Simulation summary

PBE+D3(BJ) run on NiClI (R3m) finished: lattice constant a = 3.706 Å, lattice constant c = 18.02 Å, density = 5.138 g/cm³, mean distance to the nearest neighbour = 2.535 Å, shortest distance from I to its first shell of neighbours = 2.654 Å, longest distance from I to its first shell of neighbours = 2.654 Å
SCAN run on Ni3Pt3Fe2 (P-4m2) finished: calculated band gap = 0.0 eV
PW91 run on TiZrMoS6, sheet finished: formation energy = -1.2 eV per atom
PBEsol run on MnBi (P63/mmc) finished: net magnetic moment = 1.7 μB per atom [lab value: saturation moment per atom 1.98 μB (low-temperature phase)]
PBEsol+D4 run on Au2PCl (R3m) finished: volume = 21 Å³ per atom
PET-MAD-S 1.6+D3(BJ) (machine-learned potential) run on As2Te3, sheet, +1.5% uniaxial strain along the shortest lattice vector finished: lowest optical phonon at the zone centre (negative if imaginary) = 25.24 cm⁻¹
PBE run on GaCu3 (Pm-3m) finished: formation energy = -0.1 eV per atom
PBEsol run on rock-salt ScN (Fm-3m), -2.4% strain applied along the [110] axis finished: density of states within about 0.2 eV of the Fermi level = 0.032 states/eV per atom, energy relative to the unstrained cell = 8.760 meV/atom, uniaxial stress, positive in tension = -10.22 GPa